Computed values

crystal & symmetry & functional & density [g/cm3] & energy above the convex hull of competing phases [meV per atom] & atomisation energy per atom [eV/atom] & experiment \\
\hline
monoclinic KNH$_2$ (potassium amide) & P2$_1$/m & DFT-r2SCAN & 1.75 & -101 & 3.00 & density 1.64 g/cm³ (298 K) \\